With r²SCAN+rVV10, we obtain for a neutral hydrogen interstitial (H(i)) in TlMnSbI6 [P312] (27-atom supercell) a M_tot per cell of 14 μB and a highest spin magnetic moment among all atomic sites of 4.610 μB. With r²SCAN, we obtain for a neutral Ga vacancy (site 1 of 2) in InGa2AlP4 [P3m1] (32-atom cell) (remark: doubtful: the moment doesn't fit the electron count, so bands are partly filled on this k-mesh) a M_tot per cell of 1.555 μB and a highest spin magnetic moment among all atomic sites of 0.284 μB. Calculations on tin on the iron site (SnFe) in B20 iron monosilicide (on 1 of 16 sublattice sites) with HLE17 (remark: doubtful) yield a M_tot per cell of 12 μB and a highest spin magnetic moment among all atomic sites of 1.713 μB. Calculations on tantalum on the tungsten site (TaW) (site 1 of 2) in tristrontium tungstate [R-3] (on 1 of 4 sublattice sites) with r²SCAN yield a M_tot per cell of 1 μB and a highest spin magnetic moment among all atomic sites of 0.097 μB.